Simulation summary

MgCo16Ru47 in #8 by r2SCAN -> density 11.58 g/cm³, energy above competing phases 136 meV/atom, cohesive energy 5.70 eV/atom, states at Fermi level 0.93 per eV per atom